DFT results

r²SCAN+rVV10 predicts that the (103) face of InAsS3 (space group Pnma, #62) has a surface energy of 0.25 J/m².
DFT-r2SCAN predicts that the (0001) face of Ta3SiO6 (space group R-3m, #166) (remark: may be polar) has a surface energy of 1.33 J/m².